DFT results

As measured, Ag (Fm-3m) has a transverse speed of sound of 1.59 km/s (polycrystal, 293 K) and a Debye temperature of 226 K. As measured, Ag (phase not stated) has a longitudinal speed of sound of 3.65 km/s (bulk (plate) velocity). With optB88-vdW, we obtain for 2H-Ag a longitudinal speed of sound in a polycrystal of 3.599 km/s, a transverse speed of sound in a polycrystal of 1.644 km/s and an elastic Debye temperature of 211.1 K.